Task: estimate the r²SCAN result for antipolar orthorhombic zirconia (-1.6% (001) biaxial strain).
Answer: first-shell O bond distance (max.) 2.222 Å and εzz (z normal to the (001) plane) 1.147 %

Task: estimate the HSE06+D3 result for sulfur dioxide in P21, No. 4 (at a pressure of 0.5 GPa).
Answer: first-shell O bond distance (max.) 1.424 Å and volumetric change -6.821 %

Q: What does r²SCAN give for alpha-lead dioxide (-1.6% strain applied along the [001] axis)?
A: The first-shell O bond distance (max.) is 2.251 Å and the mean lateral strain ε_lat is 0.507 %.

Task: estimate the HSE06 result for silver dimolybdate in P-1, No. 2 (+1% (100) biaxial strain).
Answer: first-shell O bond distance (max.) 2.043 Å and εzz (z normal to the (100) plane) -1.298 %

Q: What does r²SCAN give for ordered KTa0.5Nb0.5O3 in Cm, No. 8 (+2% strain applied along the [001] axis)?
A: The first-shell O bond distance (max.) is 2.211 Å.

Q: What does r²SCAN give for calcium ferrite-type CaAl2O4 in Pnma (+3% biaxial strain in the (001) plane)?
A: The first-shell O bond distance (max.) is 2.065 Å and the εzz (z normal to the (001) plane) is -1.838 %.

Task: estimate the r²SCAN result for Ba2HfBiO6 in P-1 (-0.8% biaxial strain in the (010) plane).
Answer: first-shell O bond distance (max.) 2.230 Å and εzz (z normal to the (010) plane) 0.720 %

Q: What does HSE06 give for ramsdellite titanium dioxide in Pnma, No. 62?
A: The first-shell O bond distance (max.) is 2.064 Å.